Simulation summary

## antipolar o-ZrO2 (Pbca) with 6.25% Ga cation substitution compensated by 1.56% vacancies on the O sublattice, on a (001) polar-phase template at +1% epitaxial strain, in its own energetically favored orientation, one Zr30Ga2O63 quasirandom configuration
r²SCAN+rVV10 results
effective number of nearest neighbors of Ga: 4.9
average length of bonds to Ga: 1.985 Å
effective number of nearest neighbors of Zr: 6.7
average length of bonds to Zr: 2.151 Å
effective number of nearest neighbors of O: 3.4
average length of bonds to O: 2.138 Å

## zb-GaN:Mg,Sn with Mg on 16.7% and Sn on 16.7% of cation sites, σ = 0, single SQS configuration, Ga32Mg8Sn8N48
r²SCAN+rVV10 results
effective number of nearest neighbors of Ga: 4.0
average length of bonds to Ga: 1.954 Å
effective number of nearest neighbors of Sn: 4.0
average length of bonds to Sn: 2.058 Å
effective number of nearest neighbors of Mg: 4.0
average length of bonds to Mg: 2.053 Å

## Be/Ti co-substituted GaN in the layered hexagonal phase, kept flat, with cation-site fractions of 16.7% and 16.7%, respectively, σ = 0, single SQS configuration, Ga32Be8Ti8N48
r²SCAN+rVV10 results
effective number of nearest neighbors of Ga: 3.6
average length of bonds to Ga: 1.937 Å
effective number of nearest neighbors of Be: 3.0
average length of bonds to Be: 1.754 Å
effective number of nearest neighbors of Ti: 4.0
average length of bonds to Ti: 1.947 Å

## antipolar o-Hf0.5Zr0.5O2 (Pbca) with 12.5% Ga cation substitution compensated by 3.12% vacancies on the O sublattice, on a (111) polar-phase template at -2% epitaxial strain, in its own energetically favored orientation, one Hf14Zr14Ga4O62 quasirandom configuration
r²SCAN+rVV10 results
effective number of nearest neighbors of Ga: 5.4
average length of bonds to Ga: 1.985 Å
effective number of nearest neighbors of Hf: 6.5
average length of bonds to Hf: 2.107 Å
effective number of nearest neighbors of Zr: 6.7
average length of bonds to Zr: 2.134 Å

## Zn/Si co-substituted GaN in the layered hexagonal phase, kept flat, with cation-site fractions of 16.7% and 16.7%, respectively, pinned to the wurtzite polymorph's (0001) surface mesh, biaxial in-plane strain of +2%, cation disorder from a single Ga32Zn8Si8N48 SQS
r²SCAN+rVV10 results
effective number of nearest neighbors of Ga: 3.3
average length of bonds to Ga: 1.891 Å
effective number of nearest neighbors of Zn: 3.3
average length of bonds to Zn: 1.960 Å
effective number of nearest neighbors of Si: 3.5
average length of bonds to Si: 1.757 Å

## Mg/Si co-substituted GaN in the layered hexagonal phase, kept flat, with cation-site fractions of 8.33% and 8.33%, respectively, pinned to the wurtzite polymorph's (0001) surface mesh, biaxial in-plane strain of +2%, cation disorder from a single Ga40Mg4Si4N48 SQS
r²SCAN+rVV10 results
effective number of nearest neighbors of Ga: 3.3
average length of bonds to Ga: 1.895 Å
effective number of nearest neighbors of Mg: 3.7
average length of bonds to Mg: 2.000 Å
effective number of nearest neighbors of Si: 3.7
average length of bonds to Si: 1.774 Å